Calculated properties

r²SCAN on HSE06 geometries predicts that the Sc(Ga)–Fe(Ga) center in gallium nitride (GaN) (charge +1, spin 2, about C1 symmetry, nucleus: Ga with 4 N at 1.93 to 2.00 Å, 3.18 Å from the atom with the most spin) has a ⁶⁹Ga quadrupole coupling constant of 18.2 MHz and a N↑ − N↓ in the atom's Voronoi cell of 0.013 electrons.

r²SCAN on HSE06 geometries predicts that the Ti(Ga)–Ge(Ga) center in β-gallium(III) oxide (charge +1, spin 1/2, on the Ga site with 4 O at a mean 1.84 Å and the Ga site with 6 O at a mean 2.00 Å, about C1 symmetry, nucleus: Ga with 6 O at 1.93 to 2.04 Å, 3.11 Å from the atom with the most spin) has a ⁶⁹Ga quadrupole coupling constant of 14.2 MHz and a N↑ − N↓ in the atom's Voronoi cell of 0.006 electrons.

r²SCAN on HSE06 geometries gives the N(O)–N(O) center in monoclinic IGZO (InGaZnO4) in P2/m (Ga and Zn ordered in rows, charge +2, spin 1, on the O site with 2 Ga and 2 Zn at a mean 1.99 Å and the O site with 3 In and 1 Zn at a mean 2.12 Å, about C1 symmetry, nucleus: Ga with 4 O at 1.87 to 2.13 Å and 1 N at 2.00 Å, 2.81 Å from the atom with the most spin) (remark: the ground state is unsure) a ⁶⁹Ga quadrupole coupling constant of -15.6 MHz and a N↑ − N↓ in the atom's Voronoi cell of 0.059 electrons.

HSE06 gives Ga on Si's site next to a vacancy of C in 4H-SiC in P63mc (4H polytype, charge 0, spin 1/2, on the hexagonal site of Si and the quasi-cubic site of C, about Cs symmetry, nucleus: Ga with 3 C at 1.98 to 2.00 Å, part of the defect, 3.11 Å from the atom with the most spin) a ⁶⁹Ga quadrupole coupling constant of 77.7 MHz, an EFG asymmetry parameter η of 0.02, a N↑ − N↓ in the atom's Voronoi cell of 0.015 electrons, a spin-up minus spin-down s occupation in the atom's PAW sphere of -0.003 electrons, a N_p↑ − N_p↓ in the atom's PAW sphere of -0.008 electrons and a d-projected spin magnetization within the atom's PAW sphere of 0.008 electrons.